Computed values

## Cd₃HgS₃Te (space group P3m1), at 4 GPa
PBEsol+D3(BJ) results
calculated bandgap energy: 0.00 eV

## BaSrO4 (space group C2/m), at 16 GPa
PBEsol results
calculated bandgap energy: 2.30 eV

## VW₃Se₆Te₂ (space group P6̄m2)
HSE06+D3(BJ) results
remark: doubtful
calculated bandgap energy: 0.31 eV

## Bi₈TeSe₃O₂ (space group Pm)
r²SCAN+D3(BJ) results
calculated bandgap energy: 0.00 eV

## BeHgSiSe₄ (space group I4̄)
HSE06 results
calculated bandgap energy: 2.22 eV

## carbon diselenide (space group P4₂/mnm), at 0.5 GPa, started as P42/mnm
DD-r²SCANH results
calculated bandgap energy: 4.05 eV

## SnZn₅Se₃TeS₂ (space group Cm)
optB88-vdW results
calculated bandgap energy: 0.00 eV

## SiAsH6F (space group R3m)
M11-L results
calculated bandgap energy: 3.57 eV

## Ag₂GeS₂Te (space group Imm2), +4.5% shear strain between [001] and [100]
PBE0-1/3 results
calculated bandgap energy: 2.26 eV

## Ca₂MoO₅ (space group C2), -2.25% biaxial strain in the (001) plane
mTASK results
calculated bandgap energy: 4.04 eV

## V2AlC (space group R3m)
PBEsol results
calculated bandgap energy: 0.00 eV
experiment: V2AlC (MAX phase): band gap 0 eV (metallic, no gap)

## wolframite indium orthoniobate, +1% biaxial strain in the (001) plane
HSE06 results
calculated bandgap energy: 4.81 eV